DFT results

Q: What does PET-OMat-S (machine-learned potential) give for the neutral Te vacancy in a sheet of Hf3S2Se2Te2 (pure-element reservoirs, 27-atom supercell)?
A: The formation energy is 2.16 eV.

Task: estimate the MACE-MPA-0 (machine-learned potential) result for a neutral native Zn interstitial in ZnTe (32-atom simulation cell, Te-rich chemical potentials).
Answer: formation energy 2.69 eV